DFT results

ordered HgS0.5Te0.5 (P-4m2), +1.5% uniaxial strain along [001] by Stillinger-Weber (force field) => ΔE vs. the undeformed cell 0.660 meV per atom, uniaxial normal stress (compression negative) 0.487 GPa
ordered PbS0.5Se0.5, two-dimensional structure, +0.75% biaxial strain in its plane by WC => ΔE vs. the undeformed cell 1.146 meV per atom, average in-plane stress (tensile positive) 0.540 N/m
Bi2Se (P-3m1), -0.5% biaxial strain in the (0001) plane by GFN1-xTB (tight binding) (remark: doubtful: it relaxed to a cell whose proportions differ from the given one's by over 8%) => ΔE vs. the undeformed cell 0.240 meV per atom, average in-plane normal stress (+ tensile, − compressive) -0.203 GPa
ordered Ge0.25Si0.75O2 (Immm), -1.5% biaxial strain in the (001) plane by GGA-PBEsol => ΔE vs. the undeformed cell 10.10 meV per atom, average in-plane normal stress (+ tensile, − compressive) -12.87 GPa
Ga4AsPSb2 (P-4m2), +1.12% shear strain between [110] and [001] by MACE-MPA-0+D3(BJ) (machine-learned potential) => ΔE vs. the undeformed cell 0.443 meV per atom, shearing stress (τ) 0.508 GPa
In2PAs (R3m), -1.2% biaxial strain in the (11-20) plane by GFN1-xTB (tight binding) => ΔE vs. the undeformed cell 2.212 meV per atom, average in-plane normal stress (+ tensile, − compressive) -1.069 GPa
Sn2GeSiO8 (Cmm2), -1.5% biaxial strain in the (010) plane by GGA-PBE => ΔE vs. the undeformed cell 8.471 meV per atom, average in-plane normal stress (+ tensile, − compressive) -8.791 GPa
GeSb2Te4, sheet, +1% biaxial strain in its plane by r2SCAN meta-GGA => ΔE vs. the undeformed cell 1.570 meV per atom, average in-plane stress (tensile positive) 1.179 N/m
ordered HfS0.5Se1.5 (P-3m1), -1% biaxial strain in the (0001) plane by CHGNet 0.3.0+D3(BJ) (machine-learned potential) => ΔE vs. the undeformed cell 1.083 meV per atom, average in-plane normal stress (+ tensile, − compressive) -0.754 GPa
α-BaSnP2O8, +2.4% uniaxial strain along [001], other dimensions held by SevenNet-0+D3(BJ) (machine-learned potential) => ΔE vs. the undeformed cell 2.981 meV per atom, uniaxial normal stress (compression negative) 2.682 GPa
HfZr3CN3 (Amm2), -3.6% uniaxial strain along [001], other dimensions held by PET-OMat-S (machine-learned potential) => ΔE vs. the undeformed cell 27.52 meV per atom, uniaxial normal stress (compression negative) -21.74 GPa
In4TeSe2S (Fmm2), -3% biaxial strain in the (001) plane by DFT-LDA => ΔE vs. the undeformed cell 11.94 meV per atom, average in-plane normal stress (+ tensile, − compressive) -2.550 GPa
Li4Sr (P63/mmc), +2.4% uniaxial strain along [0001], other dimensions held by PET-OMat-S (machine-learned potential) => ΔE vs. the undeformed cell 1.004 meV per atom, uniaxial normal stress (compression negative) 0.492 GPa
HfZr5N6 (P2/m), +2.4% biaxial strain in the (001) plane by PET-OMat-S (machine-learned potential) => ΔE vs. the undeformed cell 16.47 meV per atom, average in-plane normal stress (+ tensile, − compressive) 9.162 GPa
InAl3NAs3 (Cm), +2% biaxial strain in the (001) plane by GGA-PBEsol => ΔE vs. the undeformed cell 5.267 meV per atom, average in-plane normal stress (+ tensile, − compressive) 2.068 GPa
InGaAl2Sb4 (P-4m2), +1% uniaxial strain along [110] by PET-OMAD-S+D3(BJ) (machine-learned potential) => ΔE vs. the undeformed cell 0.409 meV per atom, uniaxial normal stress (compression negative) 0.448 GPa
Cr2VTe4 (C2/m), -3% biaxial strain in the (001) plane, other dimensions held by MACE-MPA-0 (machine-learned potential) => ΔE vs. the undeformed cell 17.29 meV per atom, average in-plane normal stress (+ tensile, − compressive) -4.066 GPa
HfZrBi2Br2, two-dimensional structure, +1% biaxial strain in its plane by PET-OMat-S (machine-learned potential) => ΔE vs. the undeformed cell 1.125 meV per atom, average in-plane stress (tensile positive) 0.445 N/m
TaNbP2 (Imm2), +2.4% biaxial strain in the (010) plane by r2SCAN meta-GGA => ΔE vs. the undeformed cell 18.05 meV per atom, average in-plane normal stress (+ tensile, − compressive) 7.556 GPa
CdZnAl4O8 (Cm), +2.25% shear strain between [010] and [100] by SevenNet-0 (machine-learned potential) => ΔE vs. the undeformed cell 0.499 meV per atom, shearing stress (τ) 0.684 GPa
Fe2Co3Ni3 (Fmmm), -4.5% uniaxial strain along [010], other dimensions held by PET-OMat-S (machine-learned potential) => ΔE vs. the undeformed cell 16.56 meV per atom, uniaxial normal stress (compression negative) -9.912 GPa
Ga4PAs2Sb (R3m), +1% biaxial strain in the (0001) plane by PET-OMAD-S (machine-learned potential) => ΔE vs. the undeformed cell 1.902 meV per atom, average in-plane normal stress (+ tensile, − compressive) 1.281 GPa
tungsten ditelluride (WTe2), two-dimensional structure, -1.6% uniaxial strain in its plane, at right angles to a shortest lattice vector by CHGNet 0.3.0 (machine-learned potential) => ΔE vs. the undeformed cell 1.337 meV per atom, uniaxial stress as force per unit width (positive for tension) -0.823 N/m
IrCo3Si4 (R3), +2% uniaxial strain along [0001] by GFN1-xTB (tight binding) => ΔE vs. the undeformed cell 2.299 meV per atom, uniaxial normal stress (compression negative) 2.899 GPa
Fe5Ni (Cmmm), +1.5% biaxial strain in the (001) plane by EAM (force field) => ΔE vs. the undeformed cell 5.879 meV per atom, average in-plane normal stress (+ tensile, − compressive) 5.408 GPa
NbRh (Pmma), -2% uniaxial strain along [010] by GGA-PBEsol (remark: doubtful) => ΔE vs. the undeformed cell 6.607 meV per atom
CdZnV2O7 (C2), +2.25% biaxial strain in the (001) plane, other dimensions held by PET-OMat-S (machine-learned potential) => ΔE vs. the undeformed cell 7.724 meV per atom, average in-plane normal stress (+ tensile, − compressive) 3.784 GPa
TiV2NbO8 (Cmm2), +3% shear strain between [001] and [100] by SevenNet-0 (machine-learned potential) => ΔE vs. the undeformed cell 0.207 meV per atom, shearing stress (τ) 1.214 GPa
orthorhombic perovskite BTO, -0.8% uniaxial strain along [100] by GGA-PBE => ΔE vs. the undeformed cell 0.437 meV per atom, uniaxial normal stress (compression negative) -1.323 GPa
SnGe3 (P-3m1), +1.5% biaxial strain in the (0001) plane by GGA-PBEsol => ΔE vs. the undeformed cell 4.944 meV per atom, average in-plane normal stress (+ tensile, − compressive) 1.922 GPa
rutile-type silica, +2.4% uniaxial strain along [110], other dimensions held by BKS (force field) => ΔE vs. the undeformed cell 9.125 meV per atom, uniaxial normal stress (compression negative) 15.28 GPa
BaSrNiWO6 (F-43m), -1.6% uniaxial strain along [001] by PET-OMat-S (machine-learned potential) => ΔE vs. the undeformed cell 1.686 meV per atom, uniaxial normal stress (compression negative) -2.626 GPa